First-principles data

DD-PBE0 on HSE06 geometries run on monoclinic gallium sesquioxide, N substitutional on O complexed with a C substitutional on O, charge 0, spin 1/2, on the O site with 3 Ga at a mean 1.87 Å and the O site with 3 Ga at a mean 1.87 Å, about Cs symmetry, nucleus: Ga with 5 O at 1.95 to 2.21 Å and 1 C at 2.01 Å, 2.01 Å from the atom with the most spin (remark: this charge is never the stable one; the isotropic part lacks core polarization) finished: Fermi contact term for ⁶⁹Ga = -132 MHz, Ga-69 dipolar hyperfine constant A_dip (A∥ = A_iso + 2A_dip) = 1.85 MHz
HSE run on α-gallium mononitride, Cr substitutional on Ga, charge +1, spin 1, about C3v symmetry, nucleus: Ga with 4 N at 1.93 to 1.99 Å, 3.2 Å from the atom with the most spin, mean of 6 alike (remark: the isotropic part lacks core polarization) finished: Fermi contact term for ⁶⁹Ga = 24.9 MHz, Ga-69 dipolar hyperfine constant A_dip (A∥ = A_iso + 2A_dip) = 1.64 MHz
HSE run on InGaZnO4 (indium gallium zinc oxide) (P2/m, no. 10), Zn vacancy complexed with a N substitutional on O, Ga and Zn ordered in rows, charge -2, spin 1/2, on the O site with 2 Ga and 2 Zn at a mean 2.03 Å, about Cs symmetry, nucleus: Ga with 4 O at 1.89 to 2.05 Å and 1 N at 1.90 Å, 1.9 Å from the atom with the most spin, mean of 2 alike (remark: the isotropic part lacks core polarization) finished: Fermi contact term for ⁶⁹Ga = -138 MHz, Ga-69 dipolar hyperfine constant A_dip (A∥ = A_iso + 2A_dip) = 1.89 MHz
DD-PBE0 on HSE06 geometries run on zinc-blende gallium monoarsenide (F-43m, no. 216), interstitial H atom complexed with a Ga vacancy, charge -1, spin 1/2, about Cs symmetry, nucleus: Ga with 4 As at 2.46 to 2.49 Å, 2.47 Å from the atom with the most spin, mean of 2 alike (remark: probably depends on the cell's size; the isotropic part lacks core polarization) finished: Fermi contact term for ⁶⁹Ga = 15.3 MHz, Ga-69 dipolar hyperfine constant A_dip (A∥ = A_iso + 2A_dip) = 8.73 MHz